BaSrGe2 [Pmc21], (010) surface, 18.8 Å film | GGA-PBEsol | calculated band-gap energy: 0.00 eV
tetragonal TiRuPtAl [P4mm], Sc replacing Ti (Sc_Ti), 1 out of 8 | DFT-LDA (remark: doubtful: it includes the strain energy of another functional's geometry) | ΔE_sub: -0.43 eV
Fe₃Pt, (100)-oriented slab, ~7 Å thick, outermost Fe replaced by Mn | HSE | WF: 3.93 eV
(001) orthorhombic AuAg₃ surface [Cmcm], 7.1 Å thin film | BLYP (remark: doubtful: the k-mesh, or the interpolation on it, may be too coarse) | WF: 4.45 eV
(101) tetragonal PuIn surface [P4/mmm], 10.5 Å thin film | PET-OMat-S (machine-learned potential) | γ_surf: 0.75 J m-2
Ba2Zn [I4/mcm], (101) surface, 8.2 Å film | DFT-LDA | density of states N(E) averaged over approximately E_F ± 0.2 eV: 1.216 states/eV per atom
(100) tetragonal La₂Au₂Ga surface [P4/mbm], 3.9 Å thin film | GGA-PBEsol | γ_surf: 1.13 J m-2
orthorhombic Nb₃TaC₃ [Cmcm] | HSEsol | density of states N(E) averaged over approximately E_F ± 0.4 eV: 0.356 states/eV per atom